DFT results

1. PSF3 (space group Pmn21), pressure: 8 GPa: HSE06+D3 maximum distance from S to its first-shell neighbors 1.845 Å, dilatation ΔV/V -30.83 %
2. C16H16N2S4 (space group P-1): HSE06+D3 maximum distance from S to its first-shell neighbors 1.788 Å
3. S8O (space group Pca21), pressure: 8 GPa: r²SCAN+D3(BJ) maximum distance from S to its first-shell neighbors 2.177 Å, dilatation ΔV/V -23.91 %
4. Ag3PS4 (space group Pmn21), -3.6% uniaxial strain along [010]: r²SCAN maximum distance from S to its first-shell neighbors 2.064 Å, average transverse strain 2.024 %
5. C10H2F4O2S (space group P-1): r²SCAN+D3(BJ) maximum distance from S to its first-shell neighbors 1.716 Å
6. ordered SnS0.2Te0.8 (space group Imm2), pressure: 8 GPa: PBEsol maximum distance from S to its first-shell neighbors 2.967 Å, dilatation ΔV/V -13.07 %
7. C6H12S2 (space group P-1), pressure: 1.5 GPa: HSE06+D3 maximum distance from S to its first-shell neighbors 1.787 Å, dilatation ΔV/V -11.79 %
8. Li4SiGeS6 (space group Cm), +1.5% biaxial strain in the (001) plane: HSE06 maximum distance from S to its first-shell neighbors 2.586 Å, out-of-plane strain normal to (001) -0.868 %
9. Sb2AsS2 (space group C2/m), biaxial ε∥ = +1.5%, (001) plane: HSE06+D3 maximum distance from S to its first-shell neighbors 2.703 Å, out-of-plane strain normal to (001) -0.965 %
10. Pb2Sn2HgS5 (lead tin mercury sulfide) (space group Cm), biaxial ε∥ = +1%, (001) plane: HSE06 maximum distance from S to its first-shell neighbors 3.193 Å, out-of-plane strain normal to (001) -0.761 %
11. S (space group Cmcm): HSE06+D3 maximum distance from S to its first-shell neighbors 1.861 Å
12. Cu2SO3 (space group P21/c), biaxial ε∥ = -0.8%, (010) plane: r²SCAN maximum distance from S to its first-shell neighbors 1.539 Å, out-of-plane strain normal to (010) 0.733 %
13. In2BiS4 (indium bismuth sulfide) (space group Imma), +3% uniaxial deformation along [010]: r²SCAN maximum distance from S to its first-shell neighbors 2.835 Å, average transverse strain -1.380 %
14. C24H12Cl4N4O2S8 (space group P-1), pressure: 3 GPa: r²SCAN+D3(BJ) maximum distance from S to its first-shell neighbors 1.740 Å, dilatation ΔV/V -11.94 %
15. C6Al2Cl10N2S4 (space group P-1), -1% uniaxial deformation along [001]: HSE06+D3 maximum distance from S to its first-shell neighbors 1.703 Å
16. C4N5S3 (space group P-1), pressure: 4 GPa: r²SCAN+D3(BJ) maximum distance from S to its first-shell neighbors 1.717 Å, dilatation ΔV/V -13.48 %
17. wurtzite-stannite Cu2CdGeS4 (space group Pmn21), -0.8% uniaxial strain along [001]: HSE06 maximum distance from S to its first-shell neighbors 2.560 Å, average transverse strain 0.249 %
18. C6H5N3OS (space group P21): r²SCAN+D3(BJ) maximum distance from S to its first-shell neighbors 1.716 Å
19. bismuthinite (Bi2S3), pressure: 4 GPa: r²SCAN+D3(BJ) maximum distance from S to its first-shell neighbors 2.931 Å, dilatation ΔV/V -8.059 %
20. Ca4GeTe2S3 (space group C2), -2.4% uniaxial deformation along [100]: HSE06 maximum distance from S to its first-shell neighbors 3.058 Å, average transverse strain 0.516 %
21. C10H8N2S2 (space group P21/c), pressure: 1 GPa: HSE06+D3 maximum distance from S to its first-shell neighbors 1.736 Å, dilatation ΔV/V -7.307 %
22. Bi2O2S (space group Pnnm), pressure: 3 GPa: HSE06 (remark: doubtful: the cell's symmetry or starting geometry may have kept it from a lower structure) maximum distance from S to its first-shell neighbors 3.790 Å, dilatation ΔV/V -4.864 %
23. CuHg2InS4 (copper mercury indium sulfide) (space group Cm), biaxial ε∥ = -2.4%, (100) plane: r²SCAN maximum distance from S to its first-shell neighbors 2.622 Å, out-of-plane strain normal to (100) 1.906 %
24. K4Ag3AuZr2S8 (space group C2), +1.6% uniaxial strain along [001]: PBEsol maximum distance from S to its first-shell neighbors 2.550 Å, average transverse strain -0.510 %
25. InGaS3 (indium gallium sulfide) (space group Cmc21), biaxial ε∥ = -2.4%, (010) plane: r²SCAN+D3(BJ) maximum distance from S to its first-shell neighbors 2.638 Å, out-of-plane strain normal to (010) 1.988 %
26. PdNb2S6 (palladium niobium sulfide) (space group C2/m), pressure: 1 GPa: r²SCAN+D3(BJ) maximum distance from S to its first-shell neighbors 2.602 Å, dilatation ΔV/V -2.372 %
27. Ge4SSe2Te (space group P2/m), at 4.5 GPa: r²SCAN maximum distance from S to its first-shell neighbors 2.731 Å, dilatation ΔV/V -6.468 %
28. C10H4Cl5NO2S (space group P-1): r²SCAN+D3(BJ) maximum distance from S to its first-shell neighbors 1.776 Å
29. KInS2 (potassium indium sulfide) (space group Pna21): r²SCAN maximum distance from S to its first-shell neighbors 2.499 Å
30. SnLi4SiS6 (space group P1), +1.5% uniaxial deformation along [100]: HSE06 maximum distance from S to its first-shell neighbors 2.600 Å, average transverse strain -0.440 %
31. C2N2S3 (space group Pnma), pressure: 6 GPa: HSE06+D3 maximum distance from S to its first-shell neighbors 2.035 Å, dilatation ΔV/V -26.04 %
32. C16H10HgN4S4 (space group C2), -0.8% biaxial strain in the (001) plane: HSE06+D3 maximum distance from S to its first-shell neighbors 1.722 Å